Computed values

## BiSbTe3, sheet
DFT-PBE results
valence band maximum below the vacuum level: 5.1 eV

## InS, sheet, under an in-plane biaxial strain of +1.5%
HSE06@PBE results
valence band maximum below the vacuum level: 6.8 eV

## Ge2InS5Sb, sheet, under an in-plane biaxial strain of +3.6%
HSE06@PBE results
remark: doubtful
valence band maximum below the vacuum level: 6.1 eV

## SSeZr, sheet
revPBE results
valence band maximum below the vacuum level: 5.8 eV

## Mo2SSe3, sheet
vdW-DF-cx results
remark: doubtful
valence band maximum below the vacuum level: 5.4 eV

## WSe2, sheet
DFT-PBE results
valence band maximum below the vacuum level: 5.1 eV

## SnBiSbTe4, sheet, +3% biaxial strain in its plane
DFT-PBE results
valence band maximum below the vacuum level: 5.3 eV

## MgO, sheet
PBE+D3 results
valence band maximum below the vacuum level: 5.0 eV

## AlBr3, sheet, with the lattice vectors of IrBr3
DFT-PBE results
valence band maximum below the vacuum level: 7.0 eV

## CdMoO6Se, sheet
DFT-PBEsol results
valence band maximum below the vacuum level: 8.4 eV

## HfS2Se2Ti, sheet
DFT-r2SCAN results
valence band maximum below the vacuum level: 5.8 eV

## MoO6W, sheet, under an in-plane biaxial strain of +2.4%
LDA+U results
remark: doubtful
valence band maximum below the vacuum level: 8.2 eV

## Sb2SnTe4, sheet, under an in-plane biaxial strain of -1.5%
DFT-PBE results
valence band maximum below the vacuum level: 4.8 eV

## ClCuTe2, sheet
LAK results
valence band maximum below the vacuum level: 5.1 eV

## Al2SSe, sheet
DFT (LDA) results
valence band maximum below the vacuum level: 6.1 eV

## Bi2S3, sheet, under an in-plane biaxial strain of +2%
DFT-r2SCAN results
valence band maximum below the vacuum level: 6.7 eV